{"compound": "cubic Rb8Ga5H15", "space_group": "Fd-3, no. 203", "method": "r²SCAN", "average vibrational frequency of the rubidium atoms [cm⁻¹]": 61, "average vibrational frequency of the gallium atoms [cm⁻¹]": 142, "average vibrational frequency of the hydrogen atoms [cm⁻¹]": 841}
{"compound": "2H-SiC", "space_group": "P63mc", "method": "r²SCAN", "remark": "signs depend on the cell's orientation", "piezoelectric coefficient d15 [pC/N]": -0.1, "piezoelectric coefficient d31 [pC/N]": -0.2, "piezoelectric coefficient d33 [pC/N]": 0.6}
{"compound": "orthorhombic SrHfO3", "space_group": "Imma, no. 74", "system": "electron transport", "method": "r2SCAN + SOC", "absolute Seebeck coefficient S(T = 600 K) at doping level N = 1e+18 cm⁻³ [μV K⁻¹]": -551, "absolute Seebeck coefficient S(T = 600 K) at doping level N = 1e+19 cm⁻³ [μV K⁻¹]": -354, "absolute Seebeck coefficient S(T = 600 K) at doping level N = 1e+20 cm⁻³ [μV K⁻¹]": -176, "absolute Seebeck coefficient S(T = 600 K) at doping level N = 1e+21 cm⁻³ [μV K⁻¹]": -82}
{"compound": "orthorhombic BaFe2O4", "space_group": "Cmc2_1, no. 36", "method": "r2SCAN+U", "thermal pressure slope ∂Pth/∂T along a at 300 K [MPa/K]": 2.0, "b-axis thermal pressure coefficient at 300 K [MPa/K]": 2.0, "thermal pressure coefficient along the c axis at 300 K [MPa/K]": 1.9}
{"compound": "monoclinic Ba2SnOF6", "space_group": "Cc, no. 9", "system": "electron transport", "method": "r2SCAN + SOC", "absolute Seebeck coefficient S(T = 600 K) at doping level N = 1e+18 cm⁻³ [μV K⁻¹]": -539, "absolute Seebeck coefficient S(T = 600 K) at doping level N = 1e+19 cm⁻³ [μV K⁻¹]": -342, "absolute Seebeck coefficient S(T = 600 K) at doping level N = 1e+20 cm⁻³ [μV K⁻¹]": -160, "absolute Seebeck coefficient S(T = 600 K) at doping level N = 1e+21 cm⁻³ [μV K⁻¹]": -49}
{"compound": "hexagonal Y3CuGeS7", "space_group": "P6_3, no. 173", "system": "at 600 K", "method": "r²SCAN", "third- to second-order force ratio F3/F2 in percent at classical thermal displacements": 25, "percentage share of four-phonon interactions in the scattering of heat-conducting phonons": 13, "100 × κC/(κP + κC)": 25}
{"compound": "trigonal MoSeS", "space_group": "P-3m1, no. 164", "system": "at 600 K", "method": "r2SCAN+rVV10", "κ_lat (a axis) [W m⁻¹ K⁻¹]": 32, "lattice thermal conductivity along [010] [W m⁻¹ K⁻¹]": 32, "lattice part of the thermal conductivity along c [W m⁻¹ K⁻¹]": 0.86}
{"compound": "orthorhombic CaSn2O3", "space_group": "Pnma, no. 62", "system": "at 300 K", "method": "r2SCAN+rVV10", "κ_lat (a axis) [W m⁻¹ K⁻¹]": 10, "lattice thermal conductivity along [010] [W m⁻¹ K⁻¹]": 2.5, "lattice part of the thermal conductivity along c [W m⁻¹ K⁻¹]": 5.5}
{"compound": "monoclinic FrAuSiS3", "space_group": "C2/m, no. 12", "method": "r2SCAN+rVV10", "averaged Fr self-IFC [N/m]": 25, "averaged Au self-IFC [N/m]": 134, "averaged Si self-IFC [N/m]": 307, "averaged S self-IFC [N/m]": 170}
{"compound": "tetragonal BaCaGe", "space_group": "P4/nmm, no. 129", "method": "r²SCAN", "vibrational Helmholtz energy A_vib at 50 K [meV atom⁻¹]": 20, "vibrational Helmholtz energy A_vib at 100 K [meV atom⁻¹]": 13, "vibrational Helmholtz energy A_vib at 200 K [meV atom⁻¹]": -15, "vibrational Helmholtz energy A_vib at 298 K [meV atom⁻¹]": -55, "vibrational Helmholtz energy A_vib at 600 K [meV atom⁻¹]": -221, "vibrational Helmholtz energy A_vib at 1000 K [meV atom⁻¹]": -501}
{"compound": "cubic Cu3AsS4", "space_group": "P-43m, no. 215", "method": "r²SCAN", "plasma frequency [eV]": 2.1, "⟨v_F²⟩^(1/2) [×10⁶ m/s]": 0.36, "logarithmic moment ωln of the Eliashberg function [meV]": 17, "Allen–Dynes root-mean-square phonon frequency ω2 [meV]": 22, "Eliashberg function moment 2∫ω α²F(ω) dω [meV²]": 120, "phonon energy at which the cumulative electron-phonon coupling λ(ω) reaches half its total [meV]": 18}
{"compound": "monoclinic KLaSiSe4", "space_group": "P2_1, no. 4", "method": "r2SCAN+rVV10 and r2SCAN", "remark": "signs depend on the cell's orientation", "piezoelectric coefficient d34 [pC/N]": -3.3, "piezoelectric coefficient d36 [pC/N]": 3.1}